Calculated properties

DFT (r2SCAN) gives cubic CoAl (#221) (one-dimensional strain normal to (100), laterally clamped) (remark: run without spin, though a magnetic state lies lower at the highest stress; past the first instability in r2SCAN) a lowest phonon frequency (over a small supercell's wavevectors without the translations, negative if imaginary, at 30% tensile strain) of -0.72 THz and a lowest phonon frequency (over a small supercell's wavevectors without the translations, negative if imaginary, at 45% tensile strain) of -2.77 THz.